Simulation summary

| Formula | Space group | System | Theory | Remark | Formation energy [eV] |
|---|---|---|---|---|---|
| C14 Laves phase KNa2 | - | neutral sodium-on-potassium antisite defect, potassium-rich, 36 atoms/cell | DFT-r2SCAN | - | 0.19 |
| orthorhombic AuCa4Ga3 | Pmm2 | neutral calcium vacancy (next to 2 Au and 5 Ga), 32-atom simulation cell, with respect to the elemental phases | DFT-r2SCAN | - | 2.31 |
| La2Pd3InSn4 | P-4m2 | neutral In interstitial, 30-atom cell, from the pure elements | r²SCAN+SOC | doubtful: it includes the strain energy of another functional's geometry | 3.48 |
| tetragonal InMgRh2 | P4/mmm | neutral magnesium vacancy, 32-atom simulation cell, with respect to the elemental phases | LDA+SOC | doubtful: it includes the strain energy of another functional's geometry | 3.92 |